Q: What does hybrid DFT (HSE06) give for La3 P2 Te1 (No. 71)?
A: The D(E) averaged from about 0.2 eV below to about 0.2 eV above EF is 0.267 states/eV per atom, the Hill-averaged shear modulus GH is 42.60 GPa, the Hill Young's modulus EH is 106.5 GPa, the ν_VRH is 0.250, the polycrystalline longitudinal elastic wave velocity vl is 4.740 km s⁻¹ and the S-wave velocity of the polycrystalline material is 2.736 km s⁻¹.

Task: estimate the DFT (PBEsol) result for AgAuSn8 intermetallic (No. 21) (biaxially strained by +1% in the (100) plane).
Answer: D(E) averaged from about 0.2 eV below to about 0.2 eV above EF 0.458 states/eV per atom and mean in-plane stress σ∥ (positive = tensile) 0.867 GPa